Within r2SCAN meta-GGA, rhombohedral Pt₃Zr (R-3m, No. 166) is found to have a calculated density of 17.25 g/cm³, an energy relative to competing phases of 7 meV atom⁻¹, an E_coh per atom of 6.79 eV atom⁻¹ and a D(E_F) of 0.16 per eV per atom.
triclinic BeSi₂Sb₂ (P1, No. 1) was studied in r2SCAN+rVV10, where its volume equals 23.4 Å³/atom.
Within r2SCAN meta-GGA, tetragonal GaNbIr₂ (I4/mmm, No. 139) is found to have a bulk modulus B_0 of 266 GPa.
Mn13Si11N24 (P-4) was studied in r2SCAN meta-GGA, where its largest atomic magnetic moment equals 3.78 μ_B, its magnetisation μ_0M equals 0.07 T, its absolute spin polarisation at the Fermi level equals 100 % and its E(lowest non-FM order) − E(FM) equals -348 meV per magnetic atom.
Fe2O(AsO4) (C2/m) was studied in r2SCAN+U, where its E_form equals -1.56 eV atom⁻¹.
Within HSE06 hybrid DFT, rhombohedral CoCdS₂ (R3m, No. 160) is found to have a magnetic moment of 0.00 μB/atom.
Within HSE06 hybrid DFT, tetragonal Ga₂LiAsS₂ (I-4m2, No. 119) is found to have a calculated electronic band gap of 2.02 eV.
LiTaMnH6 (F-43m) was studied in r2SCAN meta-GGA, where its calculated electronic band gap equals 0.00 eV.
Within r2SCAN+U, monoclinic V₂AlO₅ (C2/c, No. 15) is found to have a largest atomic magnetic moment of 1.37 μ_B, a magnetisation μ_0M of 0.00 T and an E(lowest non-FM order) − E(FM) of -7 meV per magnetic atom.
Within r2SCAN+rVV10, triclinic ordered BiSb₁.₅P₁.₅ (P-1, No. 2) is found to have a calculated density of 6.52 g/cm³, an energy relative to competing phases of 31 meV atom⁻¹, an E_coh per atom of 2.99 eV atom⁻¹ and a D(E_F) of 0.08 per eV per atom.
Within r2SCAN meta-GGA, rhombohedral Co₁₅CrZr₈ (R-3m, No. 166) is found to have a bulk modulus B_0 of 155 GPa.
Within r2SCAN+rVV10, tetragonal BeHg₃S₄ (P4₂/mcm, No. 132) is found to have a calculated density of 5.61 g/cm³, an energy relative to competing phases of 280 meV atom⁻¹ and an E_coh per atom of 2.51 eV atom⁻¹.
tetragonal SnHfGeO₆ (P4₂nm, No. 102) (ISPIN = 1) was studied in r2SCAN+U+rVV10, where its E_form equals -2.54 eV atom⁻¹.
Within r2SCAN+rVV10, triclinic Bi₆O₈S₅ (P-1, No. 2) (ISPIN = 1) is found to have a volume of 17.6 Å³/atom.
monoclinic VCrO₄ (Cc, No. 9) was studied in r2SCAN+U, where its magnetic moment equals 0.50 μB/atom.
Within r2SCAN+U, the (310) surface of MnVF4 (Cmmm) (remark: may be polar) is found to have a surface energy per unit area of 0.76 J/m².